- Y3Zn4Al7 (space group C2/m, #12): r2SCAN elastic stiffness C11 165 GPa, elastic stiffness C12 42.9 GPa, elastic stiffness C13 37.3 GPa, elastic stiffness C22 160 GPa, elastic stiffness C23 63.1 GPa, elastic stiffness C33 162 GPa
- PdZn2Al6 (space group Immm): r2SCAN elastic stiffness C11 153 GPa, elastic stiffness C12 74.2 GPa, elastic stiffness C13 38.9 GPa, elastic stiffness C22 141 GPa, elastic stiffness C23 72.8 GPa, elastic stiffness C33 174 GPa
- Sr2CaAl2P4 (space group C2/m): r2SCAN elastic stiffness C46 -1.9 GPa
- Sr3Au4Al2 (space group C2/m, #12): r2SCAN elastic stiffness C11 60.3 GPa, elastic stiffness C12 45.8 GPa, elastic stiffness C13 36.5 GPa, elastic stiffness C22 96.1 GPa, elastic stiffness C23 35.8 GPa, elastic stiffness C33 83.6 GPa
- CuMn2(PO4)3 (space group P-1, #2): r2SCAN+U elastic stiffness C44 49.8 GPa, elastic stiffness C55 39.2 GPa, elastic stiffness C66 57.5 GPa, elastic stiffness C14 6.5 GPa, elastic stiffness C15 -9.7 GPa, elastic stiffness C16 3.8 GPa
- Ag2GeS3 (space group P21/c, #14): r2SCAN elastic stiffness C44 15.2 GPa, elastic stiffness C55 13.9 GPa, elastic stiffness C66 12.4 GPa, elastic stiffness C15 3.9 GPa, elastic stiffness C25 4.0 GPa, elastic stiffness C35 1.1 GPa
- Ca3PdAg2 (space group P4/mmm, #123): r2SCAN elastic stiffness C11 75.2 GPa, elastic stiffness C12 30.9 GPa, elastic stiffness C13 33.6 GPa, elastic stiffness C33 67.2 GPa, elastic stiffness C44 22.5 GPa, elastic stiffness C66 21.8 GPa
- Mn3InC (space group Pm-3m): r2SCAN elastic stiffness C11 228 GPa, elastic stiffness C12 56.8 GPa, elastic stiffness C44 59.7 GPa
- BiSbTe (space group Pnma, #62): r2SCAN+rVV10 elastic stiffness C44 17.9 GPa, elastic stiffness C55 16.4 GPa, elastic stiffness C66 30.8 GPa
- La2Mg3Pt2Al (space group Cm, #8): r2SCAN elastic stiffness C46 4.9 GPa
- Sr3OsO6 (space group P-1): r2SCAN elastic stiffness C24 -9.9 GPa, elastic stiffness C25 -3.9 GPa, elastic stiffness C26 22.5 GPa, elastic stiffness C34 -0.2 GPa, elastic stiffness C35 32.7 GPa, elastic stiffness C36 3.4 GPa
- Pr2Ti2O5S2 (space group I4/mmm, #139): r2SCAN elastic stiffness C11 248 GPa, elastic stiffness C12 90.8 GPa, elastic stiffness C13 95.1 GPa, elastic stiffness C33 160 GPa, elastic stiffness C44 41.0 GPa, elastic stiffness C66 116 GPa
- Sr3Co2RuO9 (space group P1, #1): r2SCAN+U elastic stiffness C11 256 GPa, elastic stiffness C12 109 GPa, elastic stiffness C13 99.3 GPa, elastic stiffness C22 244 GPa, elastic stiffness C23 91.0 GPa, elastic stiffness C33 262 GPa
- Y2MgInN (space group P4/mmm, #123): r2SCAN elastic stiffness C11 191 GPa, elastic stiffness C12 34.1 GPa, elastic stiffness C13 55.9 GPa, elastic stiffness C33 130 GPa, elastic stiffness C44 83.7 GPa, elastic stiffness C66 67.3 GPa
- Na4PuO4(OH)3·2H2O (space group P-1, #2): r2SCAN elastic stiffness C44 13.4 GPa, elastic stiffness C55 21.7 GPa, elastic stiffness C66 8.7 GPa, elastic stiffness C14 -2.2 GPa, elastic stiffness C15 3.2 GPa, elastic stiffness C16 -0.2 GPa
- Y12Ni6Pb (space group Im-3): r2SCAN elastic stiffness C11 102 GPa, elastic stiffness C12 38.3 GPa, elastic stiffness C44 27.7 GPa